formula  system  method  remark  result
amorphous HfO2 with 6.7 OH per nm²  Cl atom (bonded to Si; one of 2 alike) of intact adsorbed SiCl2, coverage 0.84 per nm²  HSE06 ΔSCF on r2SCAN+rVV10 geometries  not checked against measurements; one small patch, and a learned potential made the glass; a bond of the surface opens  Cl 2p3/2 BE shift (reference: Cl attached to Si in SiCl₂ vapor) -3.20 eV
hydroxylated anatase TiO2(001), with 4.7 terminal OH per nm²  Cl atom (in Cl3Ti; bonded to Ti, and to Ti of the surface) of the adsorbed product of the step O-H* + TiCl4 → O-TiCl3* + HCl, coverage 0.78 per nm²  r2SCAN ΔSCF on r2SCAN+rVV10 geometries  not checked against measurements; the real surface's full reconstruction is left out; the product may have lower forms  Cl 2p3/2 BE shift (reference: Cl attached to Ti in TiCl₄ vapor) -2.05 eV; initial-state contribution to the Cl 2p3/2 core-level shift relative to Cl bonded to Ti in gas-phase TiCl₄ -0.73 eV